osbornite (titanium mononitride), ε_[001] = +1%, uniaxial by PBE (remark: doubtful: it includes the strain energy of another functional's geometry) -> ΔE vs. the undeformed cell -1.636 meV per atom
alpha-cesium lead trichloride, under biaxial strain of +1.6% in the (001) plane, other dimensions fixed by SevenNet-0 (machine-learned potential) -> ΔE vs. the undeformed cell 3.594 meV per atom, direction-averaged in-plane stress σip (positive for tension) 0.880 GPa
CdZn5S5Se in P3m1, -1% biaxial strain in the (11-20) plane by PBE -> ΔE vs. the undeformed cell 1.685 meV per atom, direction-averaged in-plane stress σip (positive for tension) -1.152 GPa
CdCu₂O₄Sn in No. 12, -1.5% (001) biaxial strain by MACE-MPA-0 (machine-learned potential) -> ΔE vs. the undeformed cell 4.143 meV per atom, direction-averaged in-plane stress σip (positive for tension) -3.012 GPa
Ge₃Si in No. 164, under biaxial strain of +2% in the (112̄0) plane, other dimensions fixed by Tersoff (force field) -> ΔE vs. the undeformed cell 10.53 meV per atom, direction-averaged in-plane stress σip (positive for tension) 3.677 GPa
Ga5AlSb6 in C222, -1.5% biaxial strain in the (001) plane by PBE -> ΔE vs. the undeformed cell 3.519 meV per atom, direction-averaged in-plane stress σip (positive for tension) -1.218 GPa
ferroselite (iron diselenide), -1% (010) biaxial strain by SevenNet-l3i5 (machine-learned potential) -> ΔE vs. the undeformed cell 1.869 meV per atom, direction-averaged in-plane stress σip (positive for tension) -1.792 GPa
B1 caesium chloride, under biaxial strain of +2% in the (001) plane, other dimensions fixed by PET-OMAD-S (machine-learned potential) -> ΔE vs. the undeformed cell 3.269 meV per atom, direction-averaged in-plane stress σip (positive for tension) 0.590 GPa
CGe₂PbSi₂ in No. 156, -1.6% (0001) biaxial strain by rVV10 (remark: doubtful) -> ΔE vs. the undeformed cell 4.567 meV per atom
N₃TaZr₂ in No. 139, uniaxially strained by +4.5% along [100], zero transverse strain by r²SCAN (remark: doubtful) -> ΔE vs. the undeformed cell 30.01 meV per atom
AuITe₂ in No. 51, +1.2% (001) biaxial strain by PBEsol -> ΔE vs. the undeformed cell 1.699 meV per atom, direction-averaged in-plane stress σip (positive for tension) 0.756 GPa
MoS₃TeW in No. 156, under biaxial strain of -4.5% in the (0001) plane, other dimensions fixed by PBE+D3(BJ) -> ΔE vs. the undeformed cell 70.50 meV per atom, direction-averaged in-plane stress σip (positive for tension) -14.54 GPa